Computed values

We ran DFT-r2SCAN on the (10-10) surface of CaY2Cu6 (P6/mmm) (18.8 Å film) (remark: doubtful) and found that its density of states within about 0.2 eV of the Fermi level is 0.600 states/eV per atom.

When monoclinic Sc₆SeS₅(010) (C2/m) (t_film = 16.5 Å) is calculated with DFT-HSE06, the density of states within about 0.2 eV of the Fermi level is 0.255 states/eV per atom.

We ran r2SCAN-L on rhombohedral Au₂AgSn₄ (R-3m) and found that its density of states within about 0.2 eV of the Fermi level is 0.413 states/eV per atom.

We ran DFT-PBEsol on cubic ZrCoNiSn(110) (F-43m) (t_film = 6.6 Å) and found that its density of states within about 0.2 eV of the Fermi level is 0.793 states/eV per atom.

When tetragonal Ti₆C₂O(001) (P4₂/mnm) (t_film = 4.6 Å) is calculated with DFT-HSE06, the density of states within about 0.2 eV of the Fermi level is 0.738 states/eV per atom.

We ran DFT-PBEsol on the (101) surface of FeCo5 (P4/mmm) (14.3 Å film) and found that its density of states within about 0.2 eV of the Fermi level is 1.052 states/eV per atom, its spin polarisation near the Fermi level is -65.90 % and its largest spin moment on one atom is 2.692 μB.

We ran DFT-r2SCAN on the (100) surface of MoPd7 (I4/mmm) (7.8 Å film) and found that its density of states within about 0.2 eV of the Fermi level is 0.869 states/eV per atom.

When rhombohedral Co₃Cu₂(10-11) (R-3m) (t_film = 6.4 Å) is calculated with r2SCAN+rVV10, the density of states within about 0.2 eV of the Fermi level is 0.634 states/eV per atom, the spin polarisation near the Fermi level is -53.66 % and the largest spin moment on one atom is 2.046 μB.